First-principles data

Within PBEsol, Zr at the coincidence boundary between Mo (110) and 3C-SiC (111) terminated by Si (A = 0.84 nm² per solute, coincidence lattice of 6:5 surface meshes, azimuthal rotation 19.5°, SiC strained by 2.3% and 0.2%) (remark: the same calculation in r2SCAN missed its lab check; an idealized interface, with no sites tried inside the SiC; includes a transfer of charge that parted faces wouldn't have) is found to have a Rice-Wang change in the work of separation per solute atom (negative if embrittling) (solute on the SiC fracture surface) of 0.62 eV.
Within RPBE, Si-doped Σ13 (431)[1̄11] symmetric tilt grain boundary in bcc W (solute concentration at the boundary of 1 atom/1.02 nm²) (remark: only its sign in r2SCAN was checked against measurements) is found to have a Rice-Wang change in the work of separation per solute atom (negative if embrittling) (solute at its most stable site on either fracture surface) of -0.97 eV.
Within PBEsol, interfacial Ti in the Rh(111)/N-TaN(0001) coincidence interface (N-terminated TaN, WC structure type) (A = 1.00 nm² per solute, coincidence lattice of 16:13 surface meshes, azimuthal rotation 13.9°, TaN strained by 1.5% and 1.5%) (remark: the same calculation in r2SCAN missed its lab check; an idealized interface, with no sites tried inside the TaN; the fracture surfaces are metastable) is found to have a Rice-Wang change in the work of separation per solute atom (negative if embrittling) (solute on the Rh fracture surface) of 1.02 eV.
Zn at the Σ11 (113)[11̄0] symmetric tilt grain boundary of fcc Al (solute concentration at the boundary of 1 atom/0.93 nm²) was studied in PBEsol (remark: only its sign in r2SCAN was checked against measurements), where its Rice-Wang change in the work of separation per solute atom (negative if embrittling) (solute at its most stable site on either fracture surface) equals -0.09 eV.
Within RPBE, Mn segregant at the O-terminated Cu(111)/SiO₂(0001) coincidence interface (SiO₂ as α-quartz) (A = 0.66 nm² per solute, coincidence lattice of 4:1 surface meshes, azimuthal rotation 0°, SiO₂ strained by 2.8% and 2.8%) (remark: the same calculation in r2SCAN missed its lab check; an idealized interface, with no sites tried inside the SiO2; the fracture surfaces are metastable; may depend strongly on the coverage; the conductor would break within itself first; the bare oxygen-rich face may have a lower form) is found to have a Rice-Wang change in the work of separation per solute atom (negative if embrittling) (solute on the Cu fracture surface) of 0.84 eV.
Within PBEsol, Ag at the (11-22)[1-100] symmetric tilt grain boundary in hcp Ru (one solute atom per 0.95 nm²) (remark: only its sign in r2SCAN was checked against measurements) is found to have a Rice-Wang change in the work of separation per solute atom (negative if embrittling) (solute at its most stable site on either fracture surface) of -1.86 eV.
Within RPBE, Au solute atom at the [11̄0]-axis Σ3 symmetric tilt CSL boundary on the (111) plane of bcc Mo (solute concentration at the boundary of 1 atom/0.69 nm²) (remark: only its sign in r2SCAN was checked against measurements) is found to have a Rice-Wang change in the work of separation per solute atom (negative if embrittling) (solute left where the cleavage finds it) of -0.59 eV.
Ge at the Mo(110)/TiN(111) coincidence interface with Ti-terminated TiN (A = 0.98 nm² per solute, coincidence lattice of 14:13 surface meshes, azimuthal rotation 0.8°, TiN strained by 0.2% and -2.7%) was studied in RPBE (remark: the same calculation in r2SCAN missed its lab check; an idealized interface, with no sites tried inside the TiN), where its Rice-Wang change in the work of separation per solute atom (negative if embrittling) (solute on the TiN fracture surface) equals -0.43 eV.
silver substituted for silicon at the coincidence interface between silicon-terminated CoSi₂(111) and tantalum-terminated WC-structured TaN(0001) (A = 0.86 nm² per solute, coincidence lattice of 7:12 surface meshes, azimuthal rotation 10.9°, TaN strained by -2.2% and -2.2%) was studied in r2SCAN (remark: this method missed its lab check; an idealized interface, with no sites tried inside the TaN; the conductor would break within itself first), where its Rice-Wang change in the work of separation per solute atom (negative if embrittling) (solute on the CoSi2 fracture surface) equals -0.53 eV and its change in the work of separation per area (solute on the CoSi2 fracture surface) equals -0.10 J/m².
Mo at the coincidence interface of Ir(111) with Ta-terminated WC-type TaN(0001) (one solute atom per 1.02 nm², matched at 16:13 surface cells, rotated by 13.9°, TaN strained by 2.7% and 2.7%) was studied in PBEsol (remark: the same calculation in r2SCAN missed its lab check; an idealized interface, with no sites tried inside the TaN; the conductor would break within itself first), where its Rice-Wang change in the work of separation per solute atom (negative if embrittling) (solute on the Ir fracture surface) equals -0.33 eV.
interstitial C at the coincidence interface of NiAl(110) with Ru(0001) (one solute atom per 0.93 nm², matched at 8:15 surface cells, rotated by 30°, Ru strained by -0.2% and -2.2%) was studied in PBEsol (remark: the same calculation in r2SCAN missed its lab check; an idealized interface, with no sites tried inside the Ru; the conductor would break within itself first), where its Rice-Wang change in the work of separation per solute atom (negative if embrittling) (solute on the Ru fracture surface) equals -0.42 eV.
Within r2SCAN, Bi at the Σ11 (332)[11̄0] symmetric tilt grain boundary of fcc Cu (solute concentration at the boundary of 1 atom/1.20 nm²) (remark: only its sign was checked against measurements) is found to have a Rice-Wang change in the work of separation per solute atom (negative if embrittling) (solute left where the cleavage finds it) of -1.53 eV and a change in the work of separation per area (solute left where the cleavage finds it) of -0.20 J/m².